formula	system	method	remark	energy relative to the rutile phase [meV per formula unit]
zinc- and antimony-doped TiO2 anatase (1 Zn and 2 Sb in place of titanium in 8 formula units)	fully optimized lattice, most stable atomic arrangement found	r2SCAN+rVV10	this method missed its lab check; these methods wrongly put other TiO2 phases below rutile	109.7
scandium- and phosphorus-doped TiO2 anatase (1 Sc and 1 P in place of titanium in 8 formula units)	fully optimized lattice, most stable atomic arrangement found	HSE06 on r2SCAN+rVV10 geometries	the same calculation in r2SCAN+rVV10 missed its lab check; these methods wrongly put other TiO2 phases below rutile	-111.6
aluminum-doped TiO2 anatase (2 Al in place of titanium and 1 vacant oxygen site in 12 formula units)	fully optimized lattice, most stable atomic arrangement found	HSE06 on r2SCAN+rVV10 geometries	the same calculation in r2SCAN+rVV10 missed its lab check; these methods wrongly put other TiO2 phases below rutile	-109.6
Te-substituted α-PbO2-type TiO2 (4 Te_Ti per 8 f.u.)	single quasirandom atomic arrangement, relaxed to σ_ij = 0	DFT (LDA)	the same calculation in r2SCAN+rVV10 missed its lab check; functionals give different forms of the rutile cell; functionals give different forms of the α-PbO2-type cell; these methods wrongly put other TiO2 phases below rutile; the α-PbO2-type cell's phonons weren't tested	-101.6